PBEsol predicts that CdZn3SO3 (Pm) has a shortest distance from Cd to its first shell of neighbours of 2.175 Å and a longest distance from Cd to its first shell of neighbours of 2.563 Å.
PBEsol gives CdHg2Zn3O6 (Cm) a shortest distance from Cd to its first shell of neighbours of 2.161 Å and a longest distance from Cd to its first shell of neighbours of 2.223 Å.
PBE predicts that BeCd2ZnSe4 (Pm) has a shortest distance from Cd to its first shell of neighbours of 2.607 Å and a longest distance from Cd to its first shell of neighbours of 2.650 Å.
PBE+D3(BJ) predicts that CdZnCl4 (C2/m) has a shortest distance from Cd to its first shell of neighbours of 2.626 Å and a longest distance from Cd to its first shell of neighbours of 2.630 Å.
PBE predicts that Pb2CuCdO4 (P4/mmm) (at 6 GPa) (remark: doubtful) has a shortest distance from Cd to its first shell of neighbours of 1.969 Å and a longest distance from Cd to its first shell of neighbours of 1.969 Å.